Computed values

Eu5Ru2O12 (C2/m) / PBEsol+U (remark: without LO-TO splitting) / highest zone-center phonon 704 cm⁻¹
CoF4Ni (Cmmm) / r²SCAN+U (remark: without LO-TO splitting) / highest zone-center phonon 526 cm⁻¹